{"compound": "HfRhPdCu", "space_group": "F-43m", "method": "r2SCAN", "wavelength of the dip in reflectivity [nm]": 490, "R_min at the reflectivity dip [%]": 47}
{"compound": "SrAg2Ga", "space_group": "#194", "method": "r2SCAN", "wavelength of the dip in reflectivity [nm]": 570, "R_min at the reflectivity dip [%]": 50}
{"compound": "BaCaCuTe3", "space_group": "#63", "method": "r2SCAN+rVV10", "wavelength of the dip in reflectivity [nm]": 690, "R_min at the reflectivity dip [%]": 9}
{"compound": "Fe2Co5Ir", "space_group": "I4/mmm", "method": "r2SCAN", "wavelength of the dip in reflectivity [nm]": 470, "R_min at the reflectivity dip [%]": 54}
{"compound": "ZrZn3", "space_group": "#59", "method": "r2SCAN", "wavelength of the dip in reflectivity [nm]": 420, "R_min at the reflectivity dip [%]": 36}
{"compound": "Sc4RuIr2", "space_group": "#166", "method": "r2SCAN", "wavelength of the dip in reflectivity [nm]": 490, "R_min at the reflectivity dip [%]": 37}
{"compound": "V3CoNi2", "space_group": "#123", "method": "r2SCAN", "wavelength of the dip in reflectivity [nm]": 440, "R_min at the reflectivity dip [%]": 59}
{"compound": "Sc5RhPd2", "space_group": "Pbam", "method": "r2SCAN", "wavelength of the dip in reflectivity [nm]": 420, "R_min at the reflectivity dip [%]": 40}